With RPBE//rev-vdW-DF2, we obtain for the reaction CHCHC* → CHC* + CH* on N/Ti-terminated TiN(100) (remark: not checked against measurements) a Δ_rE for separately adsorbed species of 1.06 eV.
Calculations on thiophene adsorbed on bare Ru(0001) (not dissociated, surface concentration 0.99E14 cm-2) with r²SCAN+rVV10 (remark: at best metastable, as a reacted form is lower in r2SCAN+rVV10) yield an adsorbate charge state from Bader charge analysis (net charge, electron gain negative) of -0.35 e and a change in surface work function due to the adsorbate of -0.92 eV.